Calculated properties

## Y2Mn4Al3C3 (space group C2/c)
DFT (r2SCAN) results
resistivity × MFP, worst axis: 33.4 ×10⁻¹⁶ Ω m²

## Sc2SnO (space group Pnma)
DFT (r2SCAN) results
average Bader charge of Sc: 1.61 e
average Bader charge of Sn: -1.81 e
average Bader charge of O: -1.41 e

## La2PtSi2 (space group C2/m, No. 12)
DFT (r2SCAN) results
heat of formation: -1.06 eV atom⁻¹

## V2MoCr (space group P4/mmm, No. 123)
DFT (r2SCAN) results
magnetization M: 0.00 μ_B/atom

## Ba2Sr3Ge3Si4 (space group P-62m, No. 189)
DFT (r2SCAN) results
average Bader charge of Ba: 1.18 e
average Bader charge of Sr: 1.31 e
average Bader charge of Ge: -1.09 e
average Bader charge of Si: -0.75 e

## YRhIrGa2 (space group I-4m2)
DFT (r2SCAN) results
R(450 nm): 48 %
R(550 nm): 55 %
R(633 nm): 52 %
R(650 nm): 52 %

## SrFe(TeO3)2 (space group C2/c, No. 15)
r2SCAN+U results
V_zz at the Sr nucleus: 10.1 ×10²¹ V/m²
asymmetry parameter of the electric field gradient at Sr: 0.46
magnitude of C_Q(Sr): 74.4 MHz
frequency of the uppermost Sr NQR line: 12.2 MHz
V_zz at the Fe nucleus: 14.8 ×10²¹ V/m²
asymmetry parameter of the electric field gradient at Fe: 0.23

## TaRh2Au (space group P4/mmm, No. 123)
DFT (r2SCAN) results
volume-normalized absorption cross section of a small nanosphere in water (400–700 nm): 6.2 μm²/μm³
volume-normalized absorption cross section of a small nanosphere in water (700–1350 nm): 2.3 μm²/μm³

## K3Ac2NpS6 (space group C2/m, No. 12)
r2SCAN+rVV10 results
V/N: 29.5 Å^3/atom

## SrRhIrP2 (space group I-4m2, No. 119)
DFT (r2SCAN) results
resistivity × MFP, worst axis: 15.9 ×10⁻¹⁶ Ω m²

## CaFe2Al3 (space group Cmcm, No. 63)
DFT (r2SCAN) results
magnetization M: 0.00 μ_B/atom

## Ba7As3 (space group P63mc)
r2SCAN+rVV10 results
heat of formation: -1.01 eV atom⁻¹

## Cu2MnS3 (space group Cmc2_1, No. 36)
DFT (r2SCAN) results
heat of formation: -0.54 eV atom⁻¹

## ZnVO3 (space group Cmcm)
r2SCAN+U results
hole effective mass along a: 3.7 m_0
effective mass of holes in the c direction: 11 m_0

## Sc6Ru5Al7 (space group P63/mcm), 99Ru Mössbauer spectrum
DFT (r2SCAN) results
site-averaged isomer shift δ_IS (rel. to Ru metal): -0.09 mm/s

## CsK2Ag2Cl7 (space group I4/mmm, No. 139)
r2SCAN+rVV10 results
real part of the relative permittivity at 633 nm: 0.06
imaginary part of the relative permittivity at 633 nm: 0.67